Calculated properties

formula & symmetry & case & functional & result & experiment \\
\hline
PtTa & Pmma & uniaxial ε_[001] = +2%, ε_⊥ = 0 & DFT (PBEsol) & calculated band gap 0.00 eV & unstrained PtTa (phase not stated): band gap = 0 eV (a metal, no gap) \\
In2MgP2 & R-3m & - & r2SCAN+rVV10 & density of states within about 0.2 eV of the Fermi level 0.050 states/eV per atom & - \\
Sr2Se3 & I41md & under an applied pressure of 2 GPa & PET-OMat-S (machine-learned potential) & volume 27.4 Å³ per atom & - \\
VLaO4 & I41/a & initial space group C2/c & HSE06 hybrid DFT & calculated smallest direct gap 4.733 eV & - \\